We ran r2SCAN with HSE06 band edges on a Si vacancy in Be<sub>2</sub>Si<sub>2</sub>As<sub>3</sub>P in #5 (remark: further charges may be stable) and found that its charge-state transition level (1+/0) referenced to the VBM is 0.62 eV, its charge-state transition level (1+/0) under the CBM is 0.98 eV, its charge-state transition level (0/2-) referenced to the VBM is 1.42 eV and its charge-state transition level (0/2-) under the CBM is 0.19 eV.

When Sb-site Si in LiSbF<sub>6</sub> in #148 is calculated with DD-RSH-CAM, the charge-state transition level (1+/0) referenced to the VBM is 5.35 eV, the charge-state transition level (1+/0) under the CBM is 7.29 eV, the charge-state transition level (0/1-) referenced to the VBM is 5.59 eV and the charge-state transition level (0/1-) under the CBM is 7.05 eV.

We ran r2SCAN with HSE06 band edges on a P vacancy in Al<sub>3</sub>CuP<sub>2</sub>Se<sub>2</sub> in #115 (remark: further charges may be stable) and found that its charge-state transition level (1+/1-) referenced to the VBM is 1.01 eV and its charge-state transition level (1+/1-) under the CBM is 0.90 eV.

When interstitial H in MgBeSe2 in I-42d is calculated with r2SCAN with HSE06 band edges, the charge-state transition level (1+/1-) referenced to the VBM is 1.68 eV and the charge-state transition level (1+/1-) under the CBM is 1.97 eV.